DFT results

monoclinic HfO2 in P21/c, Se on O's site, on the O site with 4 Hf neighbours at a mean 2.20 Å, net spin 0 μB at charge +4 and 1 μB at charge +3, in a metastable form at charge +3 by HSE06 (remark: it has rearranged away from the named sites; one charge is never the lowest (negative U); such values missed their lab check) → relaxation energy in charge state +4, from the equilibrium geometry of charge state +3 2.15 eV, Huang–Rhys factor in charge state +4, starting from the geometry of charge state +3 52, energy of the effective phonon mode at charge +4, 1D configuration coordinate for the +4/+3 transition 38 meV, relaxation energy in charge state +3, from the equilibrium geometry of charge state +4 1.99 eV, Huang–Rhys factor in charge state +3, starting from the geometry of charge state +4 68, energy of the effective phonon mode at charge +3, 1D configuration coordinate for the +4/+3 transition 26 meV
β-trisilicon tetranitride, point defect As<sub>N</sub>, N site, CN = 3 (Si), d<sub>avg</sub> = 1.74 Å, M = 0 μB (q = 0), 1 μB (q = -1) by HSE06 (remark: one charge is never the lowest (negative U); from an extrapolated curve; such values missed their lab check) → relaxation energy in charge state -1, from the equilibrium geometry of charge state 0 1.55 eV, Huang–Rhys factor in charge state -1, starting from the geometry of charge state 0 32
4H-carborundum, point defect Cl<sub>C</sub>, hexagonal C site, spin moment 1 μB in charge state +2 and 0 μB in charge state +1 by r²SCAN (remark: the spin is unsure; such values missed their lab check) → relaxation energy in charge state +2, from the equilibrium geometry of charge state +1 0.39 eV, Huang–Rhys factor in charge state +2, starting from the geometry of charge state +1 6.3, energy of the effective phonon mode at charge +2, 1D configuration coordinate for the +2/+1 transition 55 meV, relaxation energy in charge state +1, from the equilibrium geometry of charge state +2 0.27 eV, Huang–Rhys factor in charge state +1, starting from the geometry of charge state +2 4.3, energy of the effective phonon mode at charge +1, 1D configuration coordinate for the +2/+1 transition 52 meV
α-quartz silicon(IV) oxide, point defect Si<sub>i</sub>, spin-polarized, total moment 0 μB at charge state +4 and 1 μB at charge state +3, not the lowest-energy structure but a metastable one at charge state +3 by HSE06 (remark: one charge is never the lowest (negative U); an unsure charge correction; from an extrapolated curve; such values missed their lab check) → relaxation energy in charge state +3, from the equilibrium geometry of charge state +4 3.19 eV
elemental silicon, Au<sub>Si</sub>–Sb<sub>Si</sub> center, spin magnetic moments of 2 and 1 μB in charge states 0 and -1, respectively by r²SCAN (remark: the spin is unsure; such values missed their lab check) → relaxation energy in charge state 0, from the equilibrium geometry of charge state -1 0.13 eV, Huang–Rhys factor in charge state 0, starting from the geometry of charge state -1 10, energy of the effective phonon mode at charge 0, 1D configuration coordinate for the 0/-1 transition 13 meV, relaxation energy in charge state -1, from the equilibrium geometry of charge state 0 0.11 eV, Huang–Rhys factor in charge state -1, starting from the geometry of charge state 0 8.4, energy of the effective phonon mode at charge -1, 1D configuration coordinate for the 0/-1 transition 13 meV